Calculated properties

At the PBEsol level, In_2/WC(0001)-W (clean surface, W-terminated) (adsorbed without reacting with the surface) (remark: the same calculation in r2SCAN+rVV10 missed its lab check) shows an energy of the heaped or upright form less the flat-lying form of 1.59 eV.

According to r²SCAN+rVV10, W5 cluster adsorbed on clean IrO₂(110) (adsorbed without reacting with the surface) (remark: this method missed its lab check; rests on an intact structure that is metastable against reacting with the surface; the thin slab distorts) has an energy of the heaped or upright form less the flat-lying form of -0.67 eV.

At the PBEsol level, 3-atom Sb nucleus on a Pt(111) substrate (adsorbed without reacting with the surface) (remark: the same calculation in r2SCAN+rVV10 missed its lab check; a larger cell may hold a lower, longer shape) shows an energy of the heaped or upright form less the flat-lying form of 2.88 eV.

According to PBEsol, Zn 3-atom cluster on the bare (001) face of tetragonal W₂N (β-Mo₂N-type) (adsorbed without reacting with the surface) (remark: the same calculation in r2SCAN+rVV10 missed its lab check; the surface is metastable, as it has a lower form) has an energy of the heaped or upright form less the flat-lying form of 1.70 eV.

At the PBEsol level, a 4-atom Fe cluster on bare RuO2(110) (unreacted with the surface) (remark: the same calculation in r2SCAN+rVV10 missed its lab check; the slab's magnetism may be an artefact) shows an energy of the heaped or upright form less the flat-lying form of 0.77 eV.

At the r²SCAN+rVV10 level, a 4-atom Ta cluster on the β-Si₃N₄(101̄0) surface terminated by 4.5 NH₂ and 4.5 NH per nm² (adsorbed without reacting with the surface) (remark: this method missed its lab check; may include a change of the surface itself; rests on an intact structure that is metastable against reacting with the surface; the flat form isn't level) shows an energy of the heaped or upright form less the flat-lying form of -1.23 eV.

At the PBEsol level, Pt4 cluster adsorbed on clean RuAl(110) (adsorbed without reacting with the surface) (remark: the same calculation in r2SCAN+rVV10 missed its lab check; a larger cell may hold a lower, longer shape) shows an energy of the heaped or upright form less the flat-lying form of 1.43 eV.

At the r²SCAN+rVV10 level, 6-atom Nb nucleus on a Rh(111) substrate (adsorbed without reacting with the surface) (remark: this method missed its lab check; the program warned about an electronic state; the slab's magnetism may be an artefact) shows an energy of the heaped or upright form less the flat-lying form of 1.19 eV.